Simulation summary

a-ZrO₂/a-Al₂O₃ stack, O atom (bonded to 4 Al at 1.79 to 2.06 Å; 4.5 Å from the defect's centre; 4.1 Å into the amorphous Al2O3 from the interface) at an O vacancy (charge 0; 3.1 Å into the amorphous Al2O3 from the interface) in a stack by HSE06 ΔSCF (remark: atoms' shifts narrowly missed their lab check; one small model of the interface; includes a wider rearrangement of the stack) -> ΔBE (O 1s, same atom, with defect minus without) 0.91 eV
gas-phase reaction GaH2(NEt2) → GaH + HNEt2 by PBE0-D3(BJ) -> modulus of the imaginary harmonic frequency of the transition structure 1377 cm-1, internuclear distance of the partially broken Ga-H bond in the activated complex 1.631 angstrom, internuclear distance of the partially broken Ga-N bond in the activated complex 2.019 angstrom, R_TS(N-H) for bond formation 1.552 angstrom
bare, unpassivated (001) surface of the C54 polymorph of TiSi₂, F atom (in C4F3; bonded to C; one of 3 alike) of reacted hexafluorobutadiene (split into C4F3 (on Si and Ti) and 3 × F (on Ti)), coverage = 0.64/nm2 by PBEsol ΔSCF on r2SCAN+rVV10 geometries (remark: its lab check passed, but had no case like this; the thin slab distorts; the surface is metastable, as it has a lower form; other products may be lower) -> F 1s core-electron binding energy (CEBE) from E_F on a scale anchored to one measured line 686.21 eV
monoclinic gallium(III) oxide, F_O, 4i site, CN = 3 (Ga), mean d = 1.91 Å by HSE -> shortest F–Ga separation, defect charge +1 1.94 angstrom, off-center displacement of F (charge state +1) 0.11 angstrom
La-doped ferroelectric HfO₂ (Pca21, 6.25% cation substitution, 1.56% of O sites vacant for charge compensation) with dopants filling adjacent (001) cation planes one after another, unclamped Hf₃₀La₂O₆₃ supercell, homogeneous polarization inversion via centrosymmetric Pbcm, O shifting across the cation planes by LDA (remark: not checked against measurements) -> energy barrier to polarisation reversal, ΔE_b 144.4 meV per formula unit, energy difference between the reversed and initial states at fixed dopant positions -0.2 meV per formula unit, half the switched polarization along c 63.6 μC/cm²
melt-quenched amorphous InGaZnO₄ (quench rate 3 K/ps), O atom (neighbours Ga at 1.88 Å (which has 4 O), Ga at 1.88 Å (5 O), In at 2.07 Å (5 O); 3.93 Å from the defect) at an O vacancy (charge 0; the missing O was bonded to 2 In, 1 Ga and 1 Zn; nearest metals Zn at 1.5 Å, In at 1.9 Å, Ga at 2.1 Å, In at 3.0 Å and Ga at 3.6 Å) by HSE06 on r2SCAN geometries (remark: such values missed their lab check; a learned potential made the glass; includes a lasting rearrangement of the glass) -> ¹⁷O C_Q 5.71 MHz, EFG asymmetry parameter η 0.29
otherwise clean GaN(10-10), band of the N-H stretch of NH bonded to three Ga (one mode per cell) at the reacting site before the step H* + H* → H2(g) (at two bonded surface atoms (Ga-H and N-H)), computational cell 1.3 nm² in area by r2SCAN+rVV10 (remark: not checked against measurements) -> absolute IR intensity A per cell (E-field perpendicular to the surface) 2.7 km/mol
Zn at the bcc Mo Σ13 (431)[-111] symmetric tilt boundary, replacing molybdenum 2.9 Å from the grain-boundary plane, one solute atom for every 1.01 nm² by r²SCAN (remark: this method missed its lab check) -> energy change on moving the solute from a substitutional site in bulk Mo to the segregation site -0.06 eV